cubic CsNbS3 (Pm-3m) by r²SCAN → density 4.468 g/cm³, mean distance to the nearest neighbour 2.668 Å, lattice constant a 4.928 Å, mean distance from the S site to its 2 nearest neighbours 2.464 Å
2H-SiC by GGA-PBEsol → density 3.214 g/cm³, mean distance to the nearest neighbour 1.884 Å, lattice constant a 3.078 Å, lattice constant c 5.051 Å, shortest distance from Si to another atom 1.884 Å [observed: density 3.2 g/cm³ (2H wurtzite, single crystal, X-ray density, X-ray diffraction), a = 3.08 Å (2H, approximate value)]